Simulation summary

BN [Fmm2], at 1 GPa by rev-vdW-DF2 => longest N bond length in the first coordination shell 1.448 Å, ΔV/V -2.585 %